{"formula": "ordered PbS0.5Se0.5(110) surface", "sg": "P4/mmm", "case": "film thickness 12.0 Å", "xc": "MS2", "CBM depth below vacuum [eV]": 3.20}
{"formula": "3C-SiC", "sg": "F-43m", "case": "(110) surface, 9.2 Å film, hydrogen-capped", "xc": "GGA-PBE", "CBM depth below vacuum [eV]": 3.10}
{"formula": "As2Si3O9", "sg": "P63/m", "case": "2D sheet, 1-layer", "xc": "LDA", "CBM depth below vacuum [eV]": 1.47}
{"formula": "MgS(10-10) surface", "sg": "P63mc", "case": "film thickness 10.3 Å", "xc": "GGA-PBEsol", "CBM depth below vacuum [eV]": 3.35}